formula, space group, case, method, result
Rb₂PbSb₂, "Ibam, No. 72", -, PET-OMat-S (machine-learned potential), wavenumber of the lowest-lying optical phonon at the Brillouin zone centre (negative if imaginary) 35.25 cm⁻¹
Sc4Cu3, R-3m, -, DFT-PBEsol, bulk modulus 79 GPa
NiCu₅Sn₂, "Amm2, No. 38", -, DFT-HSE06, theoretical electronic band gap 0.00 eV
InZrTe, "P4/nmm, No. 129", -, DFT-PBEsol, wavenumber of the lowest-lying optical phonon at the Brillouin zone centre (negative if imaginary) 46.42 cm⁻¹
NaYAs₂O₇, "C2, No. 5", -, DFT-PBEsol, average electron effective mass 0.51 mₑ
CsIrTe2, R-3m, +0.75% uniaxial strain along [0001], r2SCAN+D3(BJ)-ATM, "ΔE vs. the undeformed cell 0.275 meV/atom; uniaxial stress (+ tensile, − compressive) 0.385 GPa"
MgHg₂Te₃, "P3m1, No. 156", -, M06, theoretical direct band gap 1.172 eV
HfIrRhNi, "Pmmm, No. 47", -, mBEEF, theoretical electronic band gap 0.00 eV